Within HSE06, with the vacuum from r²SCAN+rVV10, the (001) surface plane of monoclinic Nb6Mo3O18(SeO3)4(SeO4)2 (C2) is found to have an EA (HSE06, most stable surface) of 5.92 eV.
The (001) surface plane of monoclinic Nb2TeSe2O13 (C2) was studied in HSE06, with the vacuum from r²SCAN+rVV10, where its EA (HSE06, most stable surface) equals 6.88 eV.